CaLa$_{3}$Al$_{8}$ (P3m1) by DFT-r2SCAN -> intrinsic resistivity at 300 K 66.6 μΩ cm
ordered Ga$_{0.4}$Al$_{0.6}$As (Cm) by GFN1-xTB (tight binding) (remark: without LO-TO splitting) -> highest-frequency Γ mode without LO–TO splitting 343 cm-1
NiAl$_{2}$ (Cmcm) by HSE12s -> calculated band gap 0.00 eV
NaAgAl2S2Te2 (C2) by DFT-HSE06 -> calculated band gap 2.76 eV
V$_{2}$MoAl (Ama2) by PET-MAD-S 1.6 (machine-learned potential) -> shear modulus (VRH average) 76.27 GPa, Hill-averaged Young's modulus 198.4 GPa, isotropic Poisson ratio (VRH) 0.300, polycrystalline longitudinal sound velocity 6.373 km s⁻¹, shear sound speed (polycrystalline) 3.404 km s⁻¹, elastic-constant Debye temperature T$_{D}$ 467.7 K
ordered TiTe$_{0.75}$Se$_{0.25}$ (C2) by DFT-HSE06 (remark: without LO-TO splitting) -> highest-frequency Γ mode without LO–TO splitting 286 cm-1
Ti$_{3}$Cu (Pm-3n) by DFT-PBEsol -> average DOS within approximately ±0.2 eV of the Fermi level 1.260 states/eV per atom, shear modulus (VRH average) 59.63 GPa, Hill-averaged Young's modulus 155.6 GPa, C11 236.9 GPa, C12 80.53 GPa, C44 49.68 GPa
hafnium ditelluride (P6$_{3}$mc), at 3 gigapascals by r2SCAN+D3(BJ) -> relative volume change -8.617 %
Pb$_{2}$ZnSnSe$_{4}$ (R-3m) by AM05 -> average DOS within approximately ±0.2 eV of the Fermi level 0.027 states/eV per atom
Ti$_{4}$AuSiC$_{2}$ (P-6m2) by DFT-HSE06 -> formation energy -0.84 eV/atom
ordered In$_{0.4}$Al$_{0.6}$As (I-4m2), at 3 gigapascals by rMS-RPBEl -> cell volume per atom 24.5 A^3/atom
Ta$_{4}$Rh$_{3}$Au$_{5}$ (Cm) by r2SCAN+D3(BJ)-ATM -> cell volume per atom 16.3 A^3/atom
FePd$_{2}$Al$_{3}$ (P-3m1) by MACE-MPA-0 (machine-learned potential) (remark: not the ground state) -> compression modulus 148 GPa
Y$_{4}$GeO$_{8}$ (C2/m) by DFT-PBEsol -> formation energy -3.11 eV/atom
NbTi$_{2}$AlB (P4/mmm) by MS-B86bl -> average DOS within approximately ±0.2 eV of the Fermi level 0.588 states/eV per atom
CdHg5Se2Te4 (Cm), at 1 GPa by Stillinger-Weber (force field) -> cell volume per atom 31.1 A^3/atom